Simulation summary

Compound; Symmetry; System; Functional; Remark; Maximum site-projected spin moment [μB]
K2HTiF7; P21/m; S substituting for F (site 2 of 5), 1 in 28; GGA-PBEsol; doubtful: the result may have an error that comes from the set-up or the analysis; 0.409
zircon-type gadolinium orthovanadate; -; -; HSE12s; -; 6.960
lanthanum titanium oxide La4Ti3O12; R-3; molybdenum at the titanium position (Mo_Ti) (site 2 of 2), site fraction 1/6; GGA-PBEsol; doubtful: differences from other cells or methods may come from unequal k-meshes, smearings or other settings; 0.882
β-aluminium titanate; -; tungsten at the titanium position (W_Ti), site fraction 1/6; HSE; doubtful: differences from other cells or methods may come from unequal k-meshes, smearings or other settings; 0.989
H2CoO2; P-3m1; sheet, 2 layers; HSE; -; 2.724
sodium iron oxide Na4FeO3; Cc; neutral vacancy on the sodium sublattice (V_Na) (site 1 of 4), 32-atom supercell; DD-RSH-CAM; -; 3.744
Ge2Si; P31m; manganese at the silicon position (Mn_Si), site fraction 1/12; HSE12s; -; 4.108
TiVO4; Imm2; (010) surface, 7.5 Å film; LDA+U; -; 0.804
MnSb2S4; P-1; -; r2SCAN+rVV10; not the ground state; 4.451
copper(II) metasilicate; Pmma; -; vdW-DF; not the ground state; 0.622
potassium dioxodithiomolybdate; C2/c; neutral molybdenum self-interstitial (Mo_i), 28-atom supercell; HSE; doubtful; 1.782
NiVO4; C2/c; -; r²SCAN; -; 0.917